First-principles data

MoI3 (molybdenum triiodide) [P63/mcm] by r2SCAN+rVV10//rev-vdW-DF2 (remark: has imaginary modes; open d shells are described poorly without a U; only collinear orders in a small cell were searched) → M_tot per f.u. 0.00 μB, largest atomic magnetic moment 2.24 μB
MoCl5 (molybdenum pentachloride) [P-1] by RPBE//rev-vdW-DF2 (remark: has imaginary modes; open d shells are described poorly without a U; only collinear orders in a small cell were searched) → M_tot per f.u. 1 μB, largest atomic magnetic moment 0.84 μB
VBr3 (vanadium(III) bromide) [R-3] by r2SCAN+rVV10//rev-vdW-DF2 (remark: open d shells are described poorly without a U; only collinear orders in a small cell were searched) → M_tot per f.u. 2 μB, largest atomic magnetic moment 1.92 μB
Magnéli phase tetravanadium heptoxide by rev-vdW-DF2 (remark: open d shells are described poorly without a U; only collinear orders in a small cell were searched) → M_tot per f.u. 6 μB, largest atomic magnetic moment 1.55 μB